Q: What does r2SCAN (VASP) give for Sn_As at the ISF on the (111) plane in cubic InAs (indium(III) arsenide) (#216) (charge state -1, relative to its bulk site on the lower-energy side of the polar fault) (remark: not checked against measurements; uncertain by about 0.005 eV from the potential step across the fault)?
A: The E_site (hexagonal stacking, 0.4 Å from the fault midplane toward the anion face) is 0.018 eV, the relative energy of the site with local hexagonal stacking 3.1 Å from the fault midplane on the cation-face side is 0.027 eV, the segregation energy E_seg (negative if favorable) in locally cubic stacking, 4.0 Å from the fault center on the anion-face side is 0.007 eV and the segregation energy E_seg (negative if favorable) in locally cubic stacking, 11.1 Å from the fault center on the anion-face side is 0.000 eV.

Task: estimate the RPBE on rescaled r2SCAN geometries (VASP) result for Ir on Ru's site at the intrinsic stacking fault on (111) in Ru (Fm-3m) (relative to its site in the bulk) (remark: not checked against measurements).
Answer: E_seg (hexagonal stacking, 1.1 Å from the fault midplane) 0.167 eV, site energy ΔE in a cubic (ABC) stacking environment, 3.2 Å from the central plane of the planar defect 0.046 eV and site energy ΔE in a cubic (ABC) stacking environment, 5.4 Å from the central plane of the planar defect -0.002 eV

Q: What does r2SCAN (VASP) give for Ti on Ga's site at the extrinsic stacking fault on (111) in GaAs (F-43m) (charge +1, relative to its site in the bulk on the polar fault's lower-energy side) (remark: not checked against measurements; uncertain by about 0.005 eV from the potential step across the fault)?
A: The segregation energy E_seg (negative if favorable) in locally cubic stacking, 1.2 Å from the fault center on the anion-face side is -0.054 eV, the relative energy of the site with local hexagonal stacking 2.0 Å from the fault midplane on the cation-face side is -0.064 eV, the E_site (hexagonal stacking, 4.5 Å from the fault midplane toward the anion face) is -0.071 eV, the segregation energy in a cubic-stacked layer 5.3 Å from the fault centre towards the cation face is -0.046 eV and the segregation energy in a cubic-stacked layer 8.6 Å from the fault centre towards the cation face is 0.001 eV.

Task: estimate the PBEsol on rescaled r2SCAN geometries (VASP) result for substitutional N on the Si site at the (5,3) triple Shockley stacking fault on the (0001) plane in hexagonal SiC (silicon carbide) (#186) (4H, Zhdanov indices toward the Si-face, defect charge +1, vs. its bulk cubic site on the low-energy side of the polar SF) (remark: not checked against measurements; uncertain by about 0.01 eV from the potential step across the fault).
Answer: segregation energy E_seg (negative if favorable) in locally cubic stacking, 0.9 Å from the fault center on the anion-face side 0.190 eV, relative energy of the site with local hexagonal stacking 1.6 Å from the fault midplane on the cation-face side 0.249 eV and segregation energy E_seg (negative if favorable) in locally cubic stacking, 3.5 Å from the fault center on the anion-face side 0.114 eV